DFT results

At the transition-state theory on HSE06-D3(BJ)//r²SCAN+rVV10 level, the reaction OH* + Hacac → acac* + H2O (Hacac = acetylacetone (enol)) on amorphous HfO2 film surface with an areal OH density of 6.7/nm² (1.19 nm² supercell, gas pressure 10 Pa) (remark: r2SCAN+rVV10 missed its lab check on sticking probabilities; one patch of a glass that a learned potential made) shows a log10 of the net rate per site in s⁻¹ at 150 °C, ignoring competing reactions of 4.4, a log10 of the net rate per site in s⁻¹ at 250 °C, ignoring competing reactions of 4.4, a log10 of the net rate per site in s⁻¹ at 350 °C, ignoring competing reactions of 4.3 and a log10 of the net rate per site in s⁻¹ at 450 °C, ignoring competing reactions of 4.3.
According to r²SCAN, C_Si-C_i in 4H-carborundum (4H structure, charge state +2, at the silicon site coordinated by 4 carbon atoms at 1.88 to 1.89 Å) (remark: such values missed their lab check; the frozen core may make Si's shifts 10 to 20% too large) has an initial-state Si 2p core-level binding-energy shift relative to the perfect crystal, averaged over 2 atoms 3.0 Å from the defect center of 1.08 eV and an initial-state Si 2p core-level binding-energy shift relative to the perfect crystal, averaged over 8 atoms 3.2 Å from the defect center of 0.86 eV.